Computed values

HSE06 + one-dimensional multiphonon theory predicts that a phosphorus atom occupying a nitrogen lattice site in β-Si$_3$N$_4$ (space group P6$_3$/m, No. 176) (3-fold Si-coordinated N site, mean distance 1.74 Å, total magnetic moment 0 μB for q = 0 and 1 μB for q = -1) (remark: one charge is never the lowest (negative U); from an extrapolated curve; such values missed their lab check badly, and real capture can be far faster) has a σ$_n$ (direct multiphonon, 300 K, q = 0) of 3.7e-17 cm², a σ$_n$ (direct multiphonon, 150 K, q = 0) of 5.2e-18 cm², a σ$_n$ (direct multiphonon, 450 K, q = 0) of 1.4e-16 cm², a direct multiphonon electron capture coefficient at 300 K for the defect in charge state 0 of 5.1e-10 cm³/s and an E$_a$ of the electron capture cross section around 300 K, defect initially in charge state 0 of 0.09 eV.
r²SCAN + one-dimensional multiphonon theory with HSE06 coupling gives the oxygen self-interstitial paired with hydrogen at an interstitial site in indium gallium zinc oxide InGaZnO$_4$ (space group P2/m, No. 10) (cation-ordered structure, total magnetic moment 1 μB for q = +2 and 0 μB for q = +1, metastable configuration at q = +1) (remark: the pair isn't bound at some charges; one vibration describes it poorly; one charge would lose its carrier to a band; other routes probably dominate; such values missed their lab check badly, and real capture can be far faster) a σ$_n$ (direct multiphonon, 300 K, q = +2) of 2.1e-21 cm².
HISS + one-dimensional multiphonon theory with HSE06 coupling predicts that Se on C's site in 4H-SiC (space group P63mc) (on the hexagonal site of C, net spin 1 μB at charge +1 and 0 μB at charge 0) (remark: from an extrapolated curve; near or past the s-wave limit, so it only shows fast capture; such values missed their lab check badly, and real capture can be far faster) has a σ$_n$ (direct multiphonon, 300 K, q = +1) of 2.8e-13 cm².
HISS + one-dimensional multiphonon theory with HSE06 coupling predicts that a fluorine atom occupying an oxygen lattice site in ferroelectric orthorhombic HfO$_2$ (at the O site with 3 Hf neighbors (average distance 2.10 Å), spin moment 1 μB in the 0 charge state and 0 μB in the -1 charge state, with the 0 charge state in a metastable structure) (remark: one charge is never the lowest (negative U); near or past the s-wave limit, so it only shows fast capture; such values missed their lab check badly, and real capture can be far faster) has a σ$_n$ (direct multiphonon, 300 K, q = 0) of 1.3e-14 cm².
DD-r²SCAN + one-dimensional multiphonon theory with HSE06 coupling predicts that a substitutional carbon impurity paired with a substitutional arsenic impurity in diamond cubic Si (spin state with total moment 0 μB for defect charge +1 and 1 μB for defect charge 0) (remark: the pair isn't bound at some charges; from an extrapolated curve; near or past the s-wave limit, so it only shows fast capture; such values missed their lab check badly, and real capture can be far faster) has a σ$_n$ (direct multiphonon, 300 K, q = +1) of 1.8e-13 cm².
r²SCAN + one-dimensional multiphonon theory with HSE06 coupling predicts that Ge on Ga's site next to interstitial H in wurtzite GaN (space group P63mc) (net spin 1 μB at charge +1 and 0 μB at charge 0, in a metastable form at charge +1) (remark: one charge is never the lowest (negative U); the pair isn't bound at some charges; such values missed their lab check badly, and real capture can be far faster) has a σ$_n$ (direct multiphonon, 300 K, q = +1) of 1.2e-13 cm² and a σ$_p$(T = 300 K) for direct multiphonon capture of a hole at a defect of charge 0 of 1.2e-16 cm².
DD-r²SCAN + one-dimensional multiphonon theory with HSE06 coupling predicts that Fe on Si's site in alpha-quartz SiO2 (space group P3221) (net spin 5 μB at charge -1 and 4 μB at charge -2) (remark: the repulsion is overstated; depends on where the coupling is taken; such values missed their lab check badly, and real capture can be far faster) has a σ$_n$ (direct multiphonon, 300 K, q = -1) of 1.6e-21 cm².
HSE06 + one-dimensional multiphonon theory predicts that a carbon atom occupying an oxygen lattice site in beta-Ga$_2$O$_3$ (at the O site with 3 Ga neighbors (average distance 1.91 Å), spin moment 1 μB in the +3 charge state and 0 μB in the +2 charge state, with the +3 charge state in a metastable structure) (remark: it has rearranged away from the named sites; one charge is never the lowest (negative U); the host also self-traps holes; the repulsion is overstated; such values missed their lab check badly, and real capture can be far faster) has a σ$_p$(T = 300 K) for direct multiphonon capture of a hole at a defect of charge +2 of 1.7e-24 cm², a σ$_p$(T = 450 K) for direct multiphonon capture of a hole at a defect of charge +2 of 2.8e-23 cm² and a direct multiphonon hole capture coefficient at 300 K for the defect in charge state +2 of 1e-17 cm³/s.